First-principles data

LDA on rescaled PBEsol geometries run on cubic Cu (Fm-3m, #225), [1-12] step on the (110) surface, unreconstructed, monatomic height (remark: not checked against measurements; not resolved from the numerical error) finished: step-step repulsion coefficient A (in an energy per length of A/w² for terraces of width w) = 21 meV Å